HISS+SOC gives a (100) film of K2NaNbSe4 (about 12 Å thick (on the ordered crystal's own axes), with Te for the outermost Se) an ionization energy of 6.25 eV.

DFT (PBEsol) gives a MgHgI₂(11-20) slab (R-3m) (6.1 Å film) an ionization energy of 5.78 eV.

rev-vdW-DF2 gives a 2D sheet of W₃MoS₇Se (Pm) (1 layer) (remark: doubtful) an ionization energy of 5.77 eV.

optPBE-vdW predicts that a LaCN₂F(100) slab (Cmcm) (5.8 Å film) has an ionization energy of 4.97 eV.

HISS gives a CaInO₂Cl(100) slab (C2/m) (10.8 Å film) an ionization energy of 7.80 eV.

PBEsol+D3(BJ) predicts that a HgZn₄S₃Te₂(11-20) slab (R3m) (4.1 Å film) has an ionization energy of 5.67 eV.

r2SCAN meta-GGA gives the (101) surface of Zn2GeTe4 (I-42m) (10.6 Å film) an ionization energy of 5.40 eV.

DFT (PBEsol) gives a Na₂AgCl₃(001) slab (I4/mmm) (8.3 Å film) an ionization energy of 4.65 eV.

HSE03 gives the (100) surface of Li2BaAs2 (I4/mmm) (13.5 Å film) an ionization energy of 2.92 eV.

HSEsol predicts that a 2D sheet of Sc₂BiSbTe₆ (Cm) (1 layer) (remark: doubtful) has an ionization energy of 5.56 eV.

HISS gives the (010) surface of BaN3Cl (P21/m) (4.4 Å film) an ionization energy of 7.70 eV.

r2SCAN meta-GGA gives a Sr₂CdSb₂(010) slab (Cmc2₁) (8.8 Å film) an ionization energy of 3.07 eV.